HSE run on trigonal MnTiWO6 [P-31c] finished: max abs(m) in Mn atomic spheres = 4.30 Bohr magnetons
r²SCAN run on monoclinic Ni3P2 [C2/m] finished: elastic constant C46 = -9.1 GPa
r²SCAN run on tetragonal BaPdAgSn2 [P4/nmm], Sn-119 Moessbauer spectrometry finished: site-averaged isomer shift δIS (CaSnO3 or SnO2 reference) = 2.01 mm/s
r²SCAN run on Ti3NbZn4 [Pmmm] finished: mean Bader effective charge QB of Ti = 1.09 e, mean Bader effective charge QB of Nb = 0.54 e, mean Bader effective charge QB of Zn = -0.95 e
r²SCAN run on orthorhombic YIrB4 [Cmmm] finished: real part of the dielectric function at 633 nm = 8.7, imaginary part of the dielectric constant at a wavelength of 633 nm = 7.0
r²SCAN+rVV10 run on monoclinic TlAgTe3 [C2/c] finished: Te 5s-band center vs. VBM (occupied states) = -11.09 eV, tellurium 5p occupation number per atom = 4.2, Te 5p-band center vs. VBM (occupied states) = -2.60 eV
r²SCAN+rVV10 run on CrZr3Te8 [R-3m] finished: Cr-site Vzz = -2.10 ×10²¹ V/m², η of the EFG at Cr = 0.01, size of the Cr NMR quadrupolar coupling CQ = 7.61 MHz, frequency of the uppermost Cr NQR line = 3.80 MHz, Zr-site Vzz = -4.07 ×10²¹ V/m², η of the EFG at Zr = 0.21
r²SCAN+rVV10 run on CsAg2SbCl6 [R3] finished: conduction-band effective mass = 1.90 m_0
r²SCAN+U run on Ca2Cu(AsO4)2·2H2O [P21/c] finished: arsenic 4p occupation number per atom = 1.2, As 4p-band center vs. VBM (occupied states) = -4.29 eV, oxygen 2p occupation number per atom = 5.1, O 2p-band center vs. VBM (occupied states) = -2.50 eV
r²SCAN run on monoclinic Nd4Mg7Ge6 [C2/m] finished: shortest Mg–Ge bond length = 2.60 Å, shortest Nd–Ge bond length = 3.09 Å
r²SCAN run on orthorhombic AgZnGa2 [Pmna] finished: Ag-site Vzz = 7.40 ×10²¹ V/m², η of the EFG at Ag = 0.30, Zn-site Vzz = 5.20 ×10²¹ V/m², η of the EFG at Zn = 0.14, size of the Zn NMR quadrupolar coupling CQ = 15.3 MHz, frequency of the uppermost Zn NQR line = 4.59 MHz
r²SCAN run on monoclinic Ag4CdGe2S7 [Cc] finished: conduction-band effective mass = 0.19 m_0
r²SCAN run on monoclinic Ba8NiPdAu2 [P2/m] finished: ΔEf = -0.38 eV per atom
r²SCAN run on Ba4LaTiNb3O15 [P3m1] finished: barium 5p occupation number per atom = 5.9, Ba 5p-band center vs. VBM (occupied states) = -10.05 eV, lanthanum 5d occupation number per atom = 1.1, La 5d-band center vs. VBM (occupied states) = -2.64 eV, lanthanum 4f occupation number per atom = 0.2, La 4f-band center vs. VBM (occupied states) = -1.74 eV
r²SCAN+U run on Cs2CrPu3O12 [C2/m] finished: volume per atom = 17.1 Å³/atom
r²SCAN+U run on orthorhombic Ba3NpF10 [Cmcm] finished: magnetic moment on the neptunium atom = 2.58 Bohr magnetons
r²SCAN run on La2Pt4GeAs3 [P-4m2] finished: interband part of Im ε(ω) at a photon energy of 3 eV = 12, interband part of Im ε(ω) at a photon energy of 5 eV = 8.3
r²SCAN + SOC run on trigonal Ac2H2TeS [P-3m1] finished: valence-band spin-splitting energy = 0.00 meV, linear spin-splitting coefficient for holes = 0.00 eV Å, energy separation of the spin-split conduction bands = 0.00 meV, spin-splitting strength α in the conduction band = 0.00 eV Å
r²SCAN run on SrYAuSi3 [Fmmm] finished: incompressibility = 87 GPa
r²SCAN+U run on rhombohedral Ca3PuO6 [R-3] finished: magnitude of the Pu spin magnetic moment with spin-orbit coupling = 1.96 Bohr magnetons, total ms (with SOC) = 1.91 μB per formula unit
r²SCAN run on cubic ScRh2Bi [Fm-3m] finished: magnitude of the Rh spin magnetic moment with spin-orbit coupling = 0.30 Bohr magnetons, total ms (with SOC) = 0.67 μB per formula unit
r²SCAN run on Ta3GaC [Cmcm] finished: free-carrier plasma frequency = 3.39 eV, root mean square (RMS) electron velocity on the Fermi surface = 4.14 ×10⁵ m/s, resistivity–mean free path product (ρλ) = 19.1 ×10⁻¹⁶ Ω m², minimum plasma energy ħω_p = 2.70 eV, ωp,max = 3.89 eV, ρ0λ along the best axis = 15.3 ×10⁻¹⁶ Ω m²
r²SCAN+rVV10 run on monoclinic Rb4OCl [C2/c] finished: volume per atom = 43.1 Å³/atom
r²SCAN run on Mg2Rh3As [R-3m] finished: interband part of Im ε(ω) at a photon energy of 0.5 eV = 77, interband part of Im ε(ω) at a photon energy of 0.75 eV = 50, interband part of Im ε(ω) at a photon energy of 1 eV = 31, interband part of Im ε(ω) at a photon energy of 1.25 eV = 26, interband part of Im ε(ω) at a photon energy of 1.5 eV = 28, interband part of Im ε(ω) at a photon energy of 2 eV = 25